optB88-vdW gives TaSnS4 (P-6m2, No. 187) a formation energy from the elements of -0.70 eV per atom.

PET-MAD-S 1.6 (machine-learned potential) gives ordered Sc0.5In0.5N (C2/m, No. 12) (-0.75% biaxial strain in the (001) plane) an E_strain of 1.590 meV atom⁻¹ and an average in-plane stress (tensile positive) of -2.902 GPa.

DFT (PBE) gives RbOs2Se6 (Fd-3m, No. 227) a computed E_gap of 0.00 eV.

PET-OMAD-S (machine-learned potential) gives a sheet of GaP (on the lattice of GaAs) (remark: without LO-TO splitting) a highest-frequency Γ mode without LO–TO splitting of 357 1/cm.

r2SCAN meta-GGA predicts that Sc2YGaN4 (Pmmm, No. 47) has a computed E_gap of 0.97 eV.

PET-OMAD-S (machine-learned potential) predicts that KNaMg2As2 (P4mm, No. 99) (+3% biaxial strain in the (100) plane) has an E_strain of 8.853 meV atom⁻¹ and an average in-plane stress (tensile positive) of 1.761 GPa.

vdW-DF-cx predicts that ordered Hf1.5Ti1.5N2 (R32, No. 155) (at 16 GPa) has an average DOS within approximately ±0.2 eV of the Fermi level of 0.380 states/eV per atom.

DFT (PBE) predicts that Fe4CoNi (Amm2, No. 38) has a cell volume per atom of 11.6 Å3/atom.

LDA (VWN) gives SnCoO2 (Pmmm) a maximum site-projected spin moment of 2.141 Bohr magnetons.

r2SCAN meta-GGA gives calcium-ferrite-type NaCr2O4 a maximum site-projected spin moment of 2.740 Bohr magnetons.

PBEsol+D3(BJ) gives CsNO (Amm2, No. 38) a cell volume per atom of 19.2 Å3/atom.

PBE+D3(BJ) predicts that ZrPtP2I2 (Pm, No. 6) has a formation energy from the elements of -0.58 eV per atom.